Calculated properties

r²SCAN gives Li<sub>5</sub>NCl<sub>2</sub> (R-3m) a max. phonon frequency of 712 cm⁻¹, a maximum longitudinal phonon frequency at the Gamma point of 712 cm⁻¹, an average phonon frequency of 308 cm⁻¹, a Debye temperature from the mean phonon frequency of 592 K, a width of the widest forbidden frequency range between phonon bands of 0 cm⁻¹ and an E<sub>ZPE</sub> of 57.4 meV per atom.
r²SCAN predicts that garnet-type Na<sub>1.5</sub>Li<sub>1.5</sub>ScF<sub>6</sub> has a max. phonon frequency of 633 cm⁻¹, a maximum longitudinal phonon frequency at the Gamma point of 633 cm⁻¹, an average phonon frequency of 286 cm⁻¹, a Debye temperature from the mean phonon frequency of 548 K, a width of the widest forbidden frequency range between phonon bands of 49 cm⁻¹ and an E<sub>ZPE</sub> of 53.1 meV per atom.
r2SCAN+rVV10 predicts that ordered CdTe<sub>0.75</sub>Se<sub>0.25</sub> (P-43m) has a max. phonon frequency of 182 cm⁻¹, a maximum longitudinal phonon frequency at the Gamma point of 182 cm⁻¹, an average phonon frequency of 106 cm⁻¹, a Debye temperature from the mean phonon frequency of 204 K, a width of the widest forbidden frequency range between phonon bands of 0 cm⁻¹ and an E<sub>ZPE</sub> of 19.7 meV per atom.
r²SCAN predicts that GaIrFeTi (F-43m) (remark: may be too low, without LO-TO splitting) has a max. phonon frequency of 341 cm⁻¹.
r²SCAN predicts that ordered In<sub>0.5</sub>Ga<sub>0.5</sub>N (I-42d) has a max. phonon frequency of 674 cm⁻¹, a maximum longitudinal phonon frequency at the Gamma point of 670 cm⁻¹, an average phonon frequency of 375 cm⁻¹, a Debye temperature from the mean phonon frequency of 719 K, a width of the widest forbidden frequency range between phonon bands of 191 cm⁻¹ and an E<sub>ZPE</sub> of 69.7 meV per atom.
r²SCAN gives Ti<sub>6</sub>Rb<sub>2</sub>O<sub>13</sub> (C2/m) a max. phonon frequency of 934 cm⁻¹, a maximum longitudinal phonon frequency at the Gamma point of 934 cm⁻¹, an average phonon frequency of 366 cm⁻¹, a Debye temperature from the mean phonon frequency of 702 K, a width of the widest forbidden frequency range between phonon bands of 0 cm⁻¹ and an E<sub>ZPE</sub> of 68.0 meV per atom.
r2SCAN+U gives Sr2V3O8 (C2/m) a max. phonon frequency of 789 cm⁻¹ and a maximum longitudinal phonon frequency at the Gamma point of 789 cm⁻¹.
r²SCAN gives Zn<sub>7</sub>Mo (Fm-3m) a max. phonon frequency of 244 cm⁻¹, an average phonon frequency of 142 cm⁻¹, a Debye temperature from the mean phonon frequency of 272 K, a width of the widest forbidden frequency range between phonon bands of 0 cm⁻¹, an E<sub>ZPE</sub> of 26.3 meV per atom and a heat capacity per unit mass at constant volume and 298 K of 0.345 J/(g K).
r²SCAN predicts that LaZrSbO6 (P312) has a max. phonon frequency of 690 cm⁻¹, a maximum longitudinal phonon frequency at the Gamma point of 690 cm⁻¹, an average phonon frequency of 347 cm⁻¹, a Debye temperature from the mean phonon frequency of 666 K, a width of the widest forbidden frequency range between phonon bands of 48 cm⁻¹ and an E<sub>ZPE</sub> of 64.6 meV per atom.
r2SCAN+U gives MoTaMnO<sub>6</sub> (P4<sub>2</sub>nm) a max. phonon frequency of 847 cm⁻¹, an average phonon frequency of 358 cm⁻¹, a Debye temperature from the mean phonon frequency of 686 K, a width of the widest forbidden frequency range between phonon bands of 35 cm⁻¹, an E<sub>ZPE</sub> of 66.5 meV per atom and a heat capacity per unit mass at constant volume and 298 K of 0.402 J/(g K).
r2SCAN+rVV10 predicts that NbAgCs<sub>2</sub>Se<sub>4</sub> (Fddd) has a max. phonon frequency of 323 cm⁻¹, a maximum longitudinal phonon frequency at the Gamma point of 323 cm⁻¹, an average phonon frequency of 119 cm⁻¹, a Debye temperature from the mean phonon frequency of 228 K, a width of the widest forbidden frequency range between phonon bands of 71 cm⁻¹ and an E<sub>ZPE</sub> of 22.1 meV per atom.
r²SCAN gives BaNb<sub>2</sub>O<sub>11</sub>P<sub>2</sub> (R-3c) a max. phonon frequency of 1191 cm⁻¹, an average phonon frequency of 443 cm⁻¹, a Debye temperature from the mean phonon frequency of 850 K, a width of the widest forbidden frequency range between phonon bands of 14 cm⁻¹, an E<sub>ZPE</sub> of 82.4 meV per atom and a heat capacity per unit mass at constant volume and 298 K of 0.491 J/(g K).
r2SCAN+rVV10 gives Ba2TeF2 (I4/mmm) a max. phonon frequency of 337 cm⁻¹, a maximum longitudinal phonon frequency at the Gamma point of 337 cm⁻¹, an average phonon frequency of 146 cm⁻¹, a Debye temperature from the mean phonon frequency of 280 K, a width of the widest forbidden frequency range between phonon bands of 51 cm⁻¹ and an E<sub>ZPE</sub> of 27.2 meV per atom.
r2SCAN+U predicts that FeAg<sub>2</sub>F<sub>5</sub> (Immm) has a max. phonon frequency of 575 cm⁻¹, a maximum longitudinal phonon frequency at the Gamma point of 565 cm⁻¹, an average phonon frequency of 221 cm⁻¹, a Debye temperature from the mean phonon frequency of 423 K, a width of the widest forbidden frequency range between phonon bands of 0 cm⁻¹ and an E<sub>ZPE</sub> of 41.1 meV per atom.
r2SCAN+rVV10 predicts that BeCsCl<sub>3</sub> (C2/m) has a max. phonon frequency of 669 cm⁻¹, a maximum longitudinal phonon frequency at the Gamma point of 669 cm⁻¹, an average phonon frequency of 209 cm⁻¹, a Debye temperature from the mean phonon frequency of 402 K, a width of the widest forbidden frequency range between phonon bands of 163 cm⁻¹ and an E<sub>ZPE</sub> of 39.0 meV per atom.
r2SCAN+rVV10 gives FrAs<sub>4</sub>O<sub>6</sub>Cl (P6/mmm) a max. phonon frequency of 809 cm⁻¹, an average phonon frequency of 311 cm⁻¹, a Debye temperature from the mean phonon frequency of 597 K, a width of the widest forbidden frequency range between phonon bands of 200 cm⁻¹, an E<sub>ZPE</sub> of 57.8 meV per atom and a heat capacity per unit mass at constant volume and 298 K of 0.363 J/(g K).